Simulation summary

Calculations on cerium on the gallium site in GaInZnO₄ [R3m, No. 160] (ordered model, q = +1) with r2SCAN meta-GGA yield a shortest Ce–O interatomic distance of 2.15 Å, a Ce–O stretching force constant for the nearest O atom of 8.9 eV/Å², a 2nd to 4th shortest Ce–O interatomic distance of 2.15 Å, a Ce–O stretching force constant for the 2nd to 4th nearest O atoms of 10.1 eV/Å², a 5th shortest Ce–O interatomic distance of 2.16 Å and a Ce–O stretching force constant for the 5th nearest O atom of 7.7 eV/Å².